DFT results

With r2SCAN meta-GGA, we obtain for monoclinic Ta₂Hf₂Y₃LaN₁₀ (Pm, No. 6) a B0 of 184 GPa. Calculations on a (010)-oriented orthorhombic HgAgPd₄Y surface (Cmmm, No. 65) with r2SCAN meta-GGA yield a work function Φ of 4.25 eV. Calculations on Na2Hf9N12 (C2/m) with r2SCAN meta-GGA yield a mean atomic volume of 13.0 Å³/atom. With r2SCAN meta-GGA, we obtain for a (010)-oriented orthorhombic NiLa₄SrS₄ surface (Cmcm, No. 63) (nonmagnetic calculation) a work function Φ of 1.68 eV.